Simulation summary

| Compound | Space group | Method | Remark | Formation energy referenced to the I41/amd phases of Pb2SeTe and Sn2SeTe [meV per atom] |
|---|---|---|---|---|
| SnPbSeTe | #119 | WC | doubtful: it includes the strain energy of another functional's geometry | 3.127 |
| SnPb3Se2Te2 | #44 | TPSSh | doubtful: it includes the strain energy of another functional's geometry | 3.743 |